DFT results

* intermetallic La4Mg3Al (R-3m): r2SCAN calculated density 4.48 g cm⁻³, formation energy with respect to competing phases 17 meV atom⁻¹, energy of cohesion 3.25 eV atom⁻¹, total DOS at the Fermi energy 1.09 per eV per atom